Calculated properties

gaseous WCl2Br, name: bromodichlorotungsten by ωB97M-V//ωB97X-D3(BJ) (remark: not checked against measurements) → ionization energy without geometry relaxation 8.44 eV, vertical electron affinity (VEA) 1.53 eV, electron affinity (adiabatic) 1.94 eV, negative-ion vertical detachment energy 2.63 eV
SiO2(101) (α-cristobalite, 4.9 single silanols/nm²), band of the antisymmetric Si-O stretch of O bonded to C and Si (mixed with the skeletal bend at Si bonded to C and three O; one mode per cell) at the reacting site after the step O-H* + SiPh(OMe)3 → O-SiPh(OMe)2* + MeOH, lateral cell size 1.6 nm² by DFT (PBEsol) (remark: such values missed their lab check in r2SCAN+rVV10; the product may have lower forms) → harmonic frequency 781 1/cm
Ta in place of one Rh atom 4.5 Å below the stepped Rh(211) surface by BEEF-vdW on rescaled rev-vdW-DF2 geometries (remark: the same calculation in rev-vdW-DF2 missed its lab check on pure metals) → substitution energy E_sub (Ta on the Rh site, elemental solid reference states) -1.88 eV
cyclo[CH(SiCl3)CHCHCHCH] adsorbed on Sc/Si-terminated ScSi(010) (axes c < a < b) by detailed balance with unit sticking on r2SCAN+rVV10//rev-vdW-DF2 (remark: the same calculation in rev-vdW-DF2 missed its lab check on binding energies; some starts fell apart, so it may be short-lived) → log₁₀ of the desorption rate coefficient in s⁻¹ at 200 °C -2.3, log₁₀ of the desorption rate coefficient in s⁻¹ at 300 °C 1.2, log₁₀ of the desorption rate coefficient in s⁻¹ at 400 °C 3.6
cubic silicon diphosphide, r2SCAN-relaxed structure by LAK → specific Sharvin conductance, (001) plane 0.103 ×10¹⁵ S/m², specific Sharvin conductance, (110) plane 0.108 ×10¹⁵ S/m², specific Sharvin conductance, (111) plane 0.109 ×10¹⁵ S/m²
CHCHCHCC surface species on an Al3Ta(110) slab with aluminum termination by optB88-vdW//rev-vdW-DF2 (remark: the same calculation in rev-vdW-DF2 missed its lab check) → formation energy w.r.t. CH4(g) + H2(g) 6.27 eV
interstitial hydrogen in an m-HfO2(001) stack contacted on both sides by Ti3AlC(001) electrodes, depth in electrode 4.1 Å (from interface 1), sheet density 7.5×10¹³ cm⁻² by LAK (remark: one site in one model; only its sign was checked against measurements) → shift in electron barrier height (positive if the EWF increases) 0.00 eV
Ru(0001), with a quarter layer of O in hcp hollows (2×2), C atom (in C9H15Pt; bonded to 3 H and Pt; one of 3 alike) of the adsorbed product of the step Pt(MeCp)Me3 → C9H15Pt* + H* (Pt(MeCp)Me3 dissociates at a C-H bond of the ring's methyl), coverage 0.99 per nm² by r2SCAN on r2SCAN+rVV10 geometries (remark: the product may have lower forms) → ground-state q_Bader(C) -0.06 e, peak-to-peak variation of the initial-state carbon 1s shift among like atoms 0.29 eV
gaseous Ru(guan)3, guan: N,N'-diisopropyl-2-dimethylamidoguanidinato by PBE0-D3(BJ) → magnitude of the dipole moment 0.14 D, HOMO level -4.57 eV, theoretical E_gap (HOMO-LUMO) 3.25 eV, ZPE 2290.1 kJ mol⁻¹, S° at T = 298 K 1073 J/(mol K), harmonic wavenumber of the most intense infrared absorption 1566 1/cm
polar orthorhombic (Pca21) ZrO2 with Ti on 6.25% of the cation sites, in-plane cell vectors of the polar phase's (111) plane scaled by +1% biaxial strain, own orientation of lowest energy, one special quasi-random Zr30Ti2O64 cell by DFT (LDA) (remark: not checked against measurements) → shortest pseudocubic lattice parameter 5.011 Å, intermediate axis length of the pseudocubic unit cell 5.026 Å, max(apc, bpc, cpc) 5.228 Å
(0001)-oriented α-Al2O3 with a bare surface, band of the torsion of CH3 bonded to Si (2 modes per cell) at the reacting site after the step SiMe3(NMe2) → SiMe3* + NMe2*, lateral cell size 1.4 nm² by DFT (PBEsol) (remark: not checked against measurements; the product may have lower forms; rough, from few k-points) → absolute IR intensity A per cell (E ∥ surface, both directions summed) 3.2 km/mol
the gas-phase reaction [TaBr5]2 → 2 TaBr5 by a collision-limit estimate on ωB97M-V//PBE0-D3(BJ) (remark: not checked against measurements; at the collision or kT/h limit) → upper limit of log10 k∞ (k∞ in s⁻¹) at 300 °C 13.1
gas-phase dissociative ionization e⁻ + AlCl2(NEtMe) → AlCl(NEtMe) + Cl⁺ + 2 e⁻ by ωB97M-V//ωB97X-D3(BJ) (remark: not checked against measurements) → 0 K thermochemical threshold energy 18.19 eV
a-InGaZnO4 at a low density of 5.53 g/cm³, O atom (bonded to 2 In and 1 Zn; 3.31 Å from the defect) at an O vacancy (charge 0; the missing O was bonded to 3 In; nearest metals In at 1.8 Å, In at 2.3 Å, In at 2.3 Å, Ga at 3.6 Å and Zn at 3.6 Å) by DFT (r2SCAN) (remark: such values missed their lab check; a learned potential made the glass) → ¹⁷O C_Q 5.76 MHz, quadrupolar asymmetry parameter ηQ 0.22
atomic hydrogen on the Ru/Si-terminated (110) face of CsCl-structured RuSi, simulation cell of 0.97 nm² in the surface plane by r2SCAN+rVV10//rev-vdW-DF2 (remark: not checked against measurements) → mean formation energy per adsorbate at 14.4 per nm², against H2(g) -0.23 eV, mean formation energy per adsorbate at 16.5 per nm², against H2(g) -0.22 eV
Lu,Ta-codoped polar orthorhombic Hf0.5Zr0.5O2 (Pca2₁) with 12.5% Lu and 12.5% Ta on the cation sites, zero external stress, one Hf12Zr12Lu4Ta4O64 SQS supercell, one domain, index 1 for the long axis and 3 for the polar axis, pointing along P relative to fluorite by r2SCAN+rVV10 (remark: not checked against measurements) → stress-form piezoelectric constant (e33) -1.54 C/m2, stress-form piezoelectric constant (e31) -1.83 C/m2, stress-form piezoelectric constant (e32) -1.63 C/m2, stress-form piezoelectric constant (e15) -0.28 C/m2, stress-form piezoelectric constant (e24) 0.70 C/m2
bixbyite indium oxide (Ia-3, No. 206), N-F pair (N_O–F_O), charge +1, spin 1/2, about C1 symmetry, nucleus: In with 5 O at 2.17 to 2.21 Å and 1 N at 2.21 Å, 2.21 Å from the atom with the most spin by r2SCAN on HSE06 geometries → CQ(¹¹⁵In) 158 MHz, spin density integrated over the atom's Voronoi cell -0.004 electrons
P6_3mc AlN, (0001) thin film under +3% biaxial strain by DFT (PBEsol) (remark: not checked against measurements) → cell parameter a 3.206 Å, unit-cell parameter c 4.883 Å
amorphous Si3N4 surface with 4.3 NH2 nm⁻² and 4.3 NH nm⁻², trichloro(cyclopentadienyl)hafnium adsorbed on a full inhibitor layer of acetylacetone (enol) (bound by Hacac + NH2* → C5H7O2* + NH3; 3.4 per nm²), less one molecule per cell,, cell footprint 1.16 nm², gas pressure set to 10 Pa by transition-state theory on optB88-vdW//r2SCAN+rVV10 (remark: not checked against measurements; one patch of a glass that a learned potential made; the slab has a lower form; with estimated vibrations) → log10 θeq of the intact molecule at 250 °C, neglecting reactions -5.9
TiN(111) surface with a full O monolayer at bulk-continuation N sites, one in three O present as O-H, reaction O-H* + MoOF4 → O-MoOF3* + HF, lateral cell area: 0.93 nm² by rev-vdW-DF2//r2SCAN+rVV10 (remark: r2SCAN+rVV10 missed its lab check on barriers; crowded by its periodic images; the adsorbed molecule is an ion) → activation barrier relative to the adsorbed state 0.39 eV
Lu-doped wurtzite Al0.83Sc0.17N with Lu on 12.5% of cation sites, no applied stress, one SQS realization with cell contents Al34Sc8Lu6N48 by DFT (r2SCAN) → basal-plane static dielectric constant at fixed strain 9.22, c-axis static dielectric constant, strain-clamped 12.34
gas-phase dissociative electron attachment e⁻ + InMe2(iPr) → InMe(iPr) + CH3⁻ by B2GP-PLYP-D3(BJ)//ωB97X-D3(BJ) (remark: not checked against measurements) → 0 K thermochemical threshold energy 2.63 eV
amorphous Ga2O3, Ga atom (bonded to 5 O; 3.90 Å from the defect) at an O vacancy holding one H (charge -1; as H on metal; the missing O was bonded to 3 Ga; nearest metals Ga at 1.7 Å, Ga at 1.9 Å, Ga at 2.3 Å, Ga at 3.4 Å and Ga at 3.6 Å) by DFT (r2SCAN) (remark: such values missed their lab check; a learned potential made the glass; metals trap two of the electrons, and in HSE06 such forms are almost never as stable as charge +1) → ⁷¹Ga quadrupolar coupling constant C_Q -24.5 MHz, quadrupolar asymmetry parameter ηQ 0.44
zinc blende Al0.75Sc0.25N in which O replaces 6.25% of the anions and 2.08% of the cation sites are vacant for charge compensation, no applied stress, one SQS realization with cell contents Al35Sc12N45O3 by DFT (LDA) (remark: not checked against measurements) → total energy relative to the wurtzite structure 111.9 meV per formula unit